Computed values

When cubic RbCdF3 is calculated with MS-B86bl, the cell volume per atom is 18.5 A^3/atom.